CoAl (Pm-3m), randomly placed Al vacancies, 6.1 per 100 lattice sites, or 12% of the Al sites, begun with parallel moments by DFT-PBEsol (remark: not fully relaxed) → mean absolute value of the on-site magnetic moments mi 0.03 μ_B, largest local magnetic moment magnitude 1.31 μ_B
reaction Ru(C2H5)Cp(CO)2* → Ru(C2H5)Cp(CO)* + CO* on Ru(10-15) precovered with 11.8 H per nm², supercell area of 1.69 nm² by optB88-vdW//rev-vdW-DF2 (remark: the same calculation in rev-vdW-DF2 missed its lab check on clean surfaces' barriers; the saddle has no imaginary mode on a rigid slab) → energy barrier for the surface reaction from the adsorbed initial state 0.24 eV, Ea,app (from the gas-phase reactant) -1.65 eV
SiH2Cl2* → SiHCl2* + H* on Co/Si-terminated CoSi(100) with 2.6 acac per nm², 1.56 nm² cell, acac: acetylacetonate by optB88-vdW//rev-vdW-DF2 (remark: the same calculation in rev-vdW-DF2 missed its lab check on clean surfaces' barriers) → transition-state energy relative to the separately adsorbed products 1.07 eV
2H-AlN, Mg-on-Al substitution adjacent to a Be-on-Al substitution, charge 0, spin 1, about C1 symmetry, nucleus: N with 3 Al at 1.88 to 1.89 Å, with the most spin by r2SCAN on HSE06 geometries (remark: in a test radical the isotropic part was over 25% off the all-electron value) → ¹⁴N isotropic hyperfine coupling constant 21.2 MHz, axial part b of the ¹⁴N hyperfine interaction (A∥ = a_iso + 2b) 17.2 MHz